Computed values

At the DFT (r2SCAN) level, a Si vacancy with added 2 H near the interface of SiO2 on the polar faces of 4H-SiC (0.7 Å into the 4H-SiC from its (0001) silicon-face interface with SiO2 (interface 1)) (remark: one site in one model; a metastable level in HSE06; the passivant doesn't stay bonded at the defect; the defect moves or rebonds away from this site; includes a wider rearrangement of the stack; its depth differs with its charge; the same calculation in HSE06 missed its lab check) shows a thermodynamic transition level ε(+4/+3) relative to the 4H-SiC valence band maximum of 0.09 eV and a thermodynamic transition level ε(+3/+2) relative to the 4H-SiC valence band maximum of 0.70 eV.